tetragonal CaMgPt$_2$Al(100) surface (I$\bar{4}$m2), 6.1 Å film | hybrid DFT (HSE06) (remark: doubtful) | D(E) averaged from about 0.2 eV below to about 0.2 eV above E$_F$: 0.244 states/eV per atom
monoclinic YNiZn$_3$(010) surface (P2$_1$/m), 8.0 Å film | DFT-LDA | D(E) averaged from about 0.2 eV below to about 0.2 eV above E$_F$: 0.587 states/eV per atom
orthorhombic NiSbO$_2$(001) surface (C222$_1$), 9.8 Å film | DFT (PBEsol) | ⟨d$_{NN}$⟩: 1.913 Å | slab thickness d between the centres of the outermost atoms: 9.243 Å | minimum nearest-neighbour distance: 1.782 Å
monoclinic Pt$_5$Pd$_2$Zn (C2/m), neutral palladium monovacancy (VPd), 32-atom cell, from the pure elements | r2SCAN+SOC (remark: doubtful: it includes the strain energy of another functional's geometry) | E$_f$: 1.33 eV
rhombohedral NiAgF$_2$(11$\bar{2}$0) surface (R$\bar{3}$m), 8.7 Å film | HISS | largest local spin magnetic moment μ$_{spin}$: 1.806 Bohr magnetons
monoclinic ordered Cd$_{0.4}$Hg$_{0.4}$Zn$_{0.2}$S (Cm) | DFT (PBEsol) | CBM effective mass: 0.06 mₑ
tetragonal LaPd$_2$GeSb(110) surface (P4/nmm), 8.9 Å film | hybrid DFT (HSE06) | computed band gap: 0.00 eV
monoclinic CaC$_2$-III, boron replacing carbon (BC) (5-fold site), 1 in 16 | hybrid DFT (HSE06) (remark: doubtful: it includes the strain energy of another functional's geometry) | ΔE$_{sub}$: 2.70 eV
orthorhombic Si$_4$CGe$_3$ (Pmm2), neutral germanium monovacancy (VGe) (site 1 of 2), 32-atom cell | DFT (r2SCAN) | computed HOMO-LUMO energy gap ΔE$_{HL}$: 0.000 eV
tetragonal K$_2$HgSiTe$_4$ (I$\bar{4}$2m) | hybrid DFT (HSE06) | computed widest DOS gap near the Fermi level E$_F$: 1.576 eV | computed HOMO-LUMO energy gap ΔE$_{HL}$: 1.576 eV
KInP (C2/m), neutral In vacancy, 36-atom cell | DFT (PBEsol) (remark: doubtful) | total spin moment m$_s$ of the cell: 0.476 Bohr magnetons | largest local spin magnetic moment μ$_{spin}$: 0.111 Bohr magnetons
orthorhombic MnFe$_4$Ni (Amm2) | PET-OMat-S (machine-learned potential) (remark: without LO-TO splitting) | highest Γ-point phonon frequency: 297 cm^-1
Li$_2$O, thin (311)-oriented layer, about 14 Å thick, with Cu for the outermost Li | DFT (PBEsol) | ⟨d$_{NN}$⟩: 1.883 Å | vertical distance between the top and bottom atoms: 14.81 Å | distance from a substituted site to the nearest host atom in the film: 1.795 Å
orthorhombic HfIn$_2$(010) surface (Cmmm), 20.2 Å film | AM05 | D(E) averaged from about 0.2 eV below to about 0.2 eV above E$_F$: 0.386 states/eV per atom
rhombohedral GeAs$_2$Te$_4$ (R$\bar{3}$m), titanium replacing germanium (TiGe), 1 in 4 | r2SCAN+rVV10 (remark: doubtful: the moment doesn't fit the electron count, so bands are partly filled on this k-mesh) | total spin moment m$_s$ of the cell: 1.56 Bohr magnetons | largest local spin magnetic moment μ$_{spin}$: 1.185 Bohr magnetons
hexagonal BaMnCO$_3$F$_2$ (P6$_3$/m) | GAM | computed widest DOS gap near the Fermi level E$_F$: 3.313 eV | computed HOMO-LUMO energy gap ΔE$_{HL}$: 3.313 eV
Ga6Se5S (P3m1) | r2SCAN+rVV10 | computed widest DOS gap near the Fermi level E$_F$: 1.452 eV | computed HOMO-LUMO energy gap ΔE$_{HL}$: 1.452 eV
tetragonal LaZr$_2$NbO$_8$ (I$\bar{4}$) | DFT (r2SCAN) | cell parameter a: 5.292 Å | cell length c: 10.72 Å
YScAsSe (R3m), neutral Sc vacancy, 28-atom cell, from the pure elements | mBEEF (remark: doubtful: it includes the strain energy of another functional's geometry) | E$_f$: 2.50 eV
CoPdNi3 (Cm), (010) surface, 6.4 Å film | hybrid DFT (HSE06) (remark: doubtful: it includes the strain energy of another functional's geometry) | γ$_{surf}$: 1.64 J/m2
monoclinic Bi$_2$InO$_4$F(010) surface (C2/m), 6.8 Å film | hybrid DFT (HSE06) | ⟨d$_{NN}$⟩: 2.104 Å | slab thickness d between the centres of the outermost atoms: 5.831 Å | minimum nearest-neighbour distance: 2.005 Å
orthorhombic Ti$_6$MoCo$_5$(001) surface (Immm), 6.3 Å film | DFT (r2SCAN) (remark: doubtful) | γ$_{surf}$: 2.36 J/m2
monoclinic BaBiO$_3$ (C2/m) | WC | D(E) averaged from about 0.4 eV below to about 0.4 eV above E$_F$: 0.068 states/eV per atom
rhombohedral RhPt$_3$Al$_4$ (R3), palladium replacing platinum (PdPt), 1 in 12 | MS1 (remark: doubtful: it includes the strain energy of another functional's geometry) | ΔE$_{sub}$: 0.16 eV